1. HfTa6Sn6 in P6/mmm: r2SCAN volume-normalized absorption cross section of a small nanosphere in water (400–700 nm) 13 μm²/μm³, volume-normalized absorption cross section of a small nanosphere in water (700–1350 nm) 4.5 μm²/μm³